Calculated properties

When hexagonal Ru (space group P6$_3$/mmc, no. 194) (compressive loading in the [2$\bar{1}$$\bar{1}$0] direction, uniaxial stress state) is calculated with r2SCAN meta-GGA (remark: past the first instability in r2SCAN), the shortest Ru-Ru distance (among the unstrained crystal's neighbours, at the highest stress) is 2.29 Å and the longest Ru-Ru distance (among the unstrained crystal's neighbours, at the highest stress) is 2.74 Å.